Calculated properties

VRuIrPt (Pmmm), on the lattice of VFeIrPt by HSE06 hybrid DFT => mean density of states in a window of roughly ±0.2 eV centred on EF 0.319 states/eV per atom, mean carrier speed at the Fermi energy 7.632 10⁵ m/s
Sn3Si6C (Imm2), under biaxial strain of +1% in the (001) plane by HSE06 hybrid DFT => mean density of states in a window of roughly ±0.2 eV centred on EF 0.091 states/eV per atom, energy relative to the unstrained structure 1.866 meV per atom, average in-plane normal stress (+ tensile, − compressive) 1.428 GPa
In2Mg2NaBa (P-3m1), using the BaCaMg2In2 cell parameters by r2SCAN-L => mean density of states in a window of roughly ±0.2 eV centred on EF 0.639 states/eV per atom
MgScBa (Imma) by DFT-LDA => mean density of states in a window of roughly ±0.2 eV centred on EF 1.754 states/eV per atom
BiAuOSe (Cmme) by WC => mean density of states in a window of roughly ±0.2 eV centred on EF 0.034 states/eV per atom
SnZnCa (P4/nmm) by HSE06 hybrid DFT => mean density of states in a window of roughly ±0.2 eV centred on EF 0.144 states/eV per atom
rutile ruthenium dioxide, under biaxial strain of -1.5% in the (110) plane by WC => mean density of states in a window of roughly ±0.2 eV centred on EF 0.592 states/eV per atom
In2Sc2S (R-3m) by vdW-DF2 => mean density of states in a window of roughly ±0.2 eV centred on EF 0.767 states/eV per atom
Al2Rh6B (Fm-3m) by HSE06 hybrid DFT => mean density of states in a window of roughly ±0.2 eV centred on EF 0.445 states/eV per atom
VW2Si2Ge (Cmmm) by HSE06 hybrid DFT => mean density of states in a window of roughly ±0.2 eV centred on EF 0.513 states/eV per atom
Y2In (P63/mmc), +2.4% uniaxial strain along [1-100], other dimensions held by DFT-LDA => mean density of states in a window of roughly ±0.2 eV centred on EF 1.410 states/eV per atom
dihafnium nitride (Hf2N) (R-3m) by WC => mean density of states in a window of roughly ±0.2 eV centred on EF 0.724 states/eV per atom, mean carrier speed at the Fermi energy 3.829 10⁵ m/s